DFT results

## a-InZnO (In:Zn = 5:1), O atom (bonded to 3 In at 2.13 to 2.17 Å), pristine, quenched model 6
LAK on r2SCAN geometries results
remark: such values missed their lab check; a learned potential made the glass
oxygen-17 quadrupolar coupling C_Q: 2.88 MHz

## Si vacancy near the interface of a HfO2/SiO2 bilayer on Si0.5Ge0.5(001) strained to match Si, 7.4 Å from interface 1 toward the Si0.5Ge0.5 bulk, top (001) Si0.5Ge0.5/SiO2 boundary, bonds to 4 Si
TASK results
remark: one site in one model; a metastable level in HSE06; a nearby site is lower; a lower state of another sort isn't counted; not converged with the cell's size; the same calculation in HSE06 missed its lab check
(0/-1) charge transition level above the VBM of Si0.5Ge0.5: 0.08 eV

## amorphous In-Ga-Zn oxide (In:Ga:Zn = 10:1:1), O atom (bonded to 4 In at 2.10 to 2.44 Å), defect-free, quenched sample 7
LAK on r2SCAN geometries results
remark: such values missed their lab check; a learned potential made the glass
oxygen-17 quadrupolar coupling C_Q: -1.75 MHz

## MoCp2Cl2 adsorbed on Mo(110) precovered with 5.7 CH3 per nm², supercell area of 1.75 nm²
r2SCAN+rVV10//rev-vdW-DF2 results
remark: the same calculation in rev-vdW-DF2 missed its lab check on clean surfaces; an adsorbed state may be short-lived
energy of adsorption (negative = exothermic): -1.44 eV